First-principles data

| Formula | Symmetry | System | Functional | Result |
|---|---|---|---|---|
| AlAu$_3$Pd$_4$ | I4/mmm | using the Pd$_4$Zn$_3$Al cell parameters | r2SCAN | N(E) within ~0.2 eV of E$_F$ 0.232 states/eV per atom |
| Pt$_2$CuRu$_3$Zr$_3$Sc$_3$ | Imm2 | - | PBEsol | theoretical density 9.562 g/cm³; nearest-neighbor distance averaged over all atoms 2.782 angstrom; a-axis lattice constant 4.564 angstrom; lattice parameter b 13.71 angstrom; lattice parameter c 6.471 angstrom; mean interatomic distance between platinum and its 8 nearest neighbouring atoms 2.810 angstrom |